Computed values

Our DFT code (PBEsol) gives Si: the Si(001) surface with 1 Hf, 1 N and 1 H added, and 1 Si removed, structure 751e29 an energy change from the start of 1.03 eV.
PBE predicts that a (103) slab of tetragonal LaAl3Ge (lanthanum aluminum germanide) (#123) has a specific surface energy of 0.65 J/m^2.
r2SCAN predicts that orthorhombic MgInRhO4 (magnesium indium rhodium oxide) (#74) has a mass density of 6.09 g/cm³, a formation energy ΔEcp relative to the most competing phases of 32 meV atom⁻¹ and an atomization energy per atom of 4.79 eV/atom.
r2SCAN predicts that hexagonal SmMgPd intermetallic (#189) has a mass density of 6.96 g/cm³, a formation energy ΔEcp relative to the most competing phases of -19 meV atom⁻¹ and a DOS at EF of 0.74 per eV per atom.
vdW-DF3-opt2 gives rhombohedral P1 Te2 Zr2 (#166) a volume of 24.5 Å^3/atom.
r²SCAN+rVV10 gives a (311) slab of δ-niobium mononitride (remark: perhaps lowered by a distortion) a specific surface energy of 2.15 J/m^2.
r²SCAN Berry phase and orbital centroids predicts that hBN with C on B(-1,-1) B(0,0) B(1,0) N(-1,-1) N(1,-1) N(1,0) has an excited-to-ground-state difference in static dipole moment (Δμ) of 16.5 D.
VASP (PBEsol, Makov-Payne) gives Al38Ga8In2N48:Sn at a strain of −2% a (+1/−1) charge transition level (CTL) depth of 0.195 eV, a defect correlation energy U of -0.128 eV and an E_opt of 1.41 eV.